Calculated properties

W13Cr3 (Amm2), Hf substituting for W (site 2 of 7), 1 in 26 by PET-OMAD-S (machine-learned potential) -> ΔE_sub 0.2 eV
beta-indium(II) selenide (#194), Sn-for-Se substitution, 1 out of 16 by PET-OMat-S+D3(BJ) (machine-learned potential) -> ΔE_sub 2.4 eV
In3Ga2N5 (I-4m2), Sc substituting for In (site 2 of 2), 1 in 15 by DFT-HSE06 (remark: doubtful: it includes the strain energy of another functional's geometry) -> ΔE_sub -3.7 eV
AgCa2Ni3Sb4 (#115), Pt-for-Ag substitution, 1 out of 4 by PET-MAD-S 1.6 (machine-learned potential) -> ΔE_sub -1.0 eV
NbSc2Si2 (#127), W-for-Sc substitution, 1 out of 12 by DFT-HSE06 -> ΔE_sub 1.0 eV
eta2-AlCu, Hg-for-Al substitution (next to 5 Al and 6 Cu), 1 out of 15 by r2SCAN+SOC (remark: doubtful: it includes the strain energy of another functional's geometry) -> ΔE_sub 0.8 eV
Ta2Nb3CN4 (P-6m2), Zr substituting for Nb (site 2 of 2), 1 in 12 by DFT-r2SCAN -> ΔE_sub -0.2 eV
Mg5PdZn2 (#69), Co-for-Pd substitution, 1 out of 8 by DFT-r2SCAN (remark: doubtful) -> ΔE_sub 2.4 eV